bare Co(0001), ordered monolayer of the phosphonic acid C12H27O3P (R-PO(OH)2 → RPO3H* + ½ H2, R = dodecyl), 3.81 molecules per nm², 1 per cell | rev-vdW-DF2 (remark: not checked against measurements; uncertain by about 0.2 μB) | spin moment change Δm_s of the FM slab on coating 0.1 μB per molecule